With r2SCAN+rVV10, we obtain for V2Ni3Pd3 (Fmmm, orthorhombic) a net magnetic moment μ of 0.30 μB per atom.
With optB88-vdW, we obtain for VSSe (Cm, monoclinic) a net magnetic moment μ of 0.28 μB per atom.
With r2SCAN, we obtain for RuPd3Ge2Si2 (P4mm, tetragonal) a net magnetic moment μ of 0.07 μB per atom.
With LDA (VWN), we obtain for Mn6FeGaO2 (Fm-3m, cubic) a net magnetic moment μ of 2.10 μB per atom.
Calculations on Mo3VS8 (P-6m2) (+1.5% biaxial strain in the (0001) plane, other dimensions held) with HSE06+D3(BJ) yield a net magnetic moment μ of 0.08 μB per atom.
With LAK, we obtain for La2FeTe (R-3m, rhombohedral) (in the La2GaTe lattice) a net magnetic moment μ of 0.03 μB per atom.
Calculations on Fe6GaGe (P4/mmm, tetragonal) with PBEsol yield a net magnetic moment μ of 1.66 μB per atom.
With PBEsol, we obtain for YMn2PbSi (I4mm) (remark: not the ground state) a net magnetic moment μ of 0.81 μB per atom.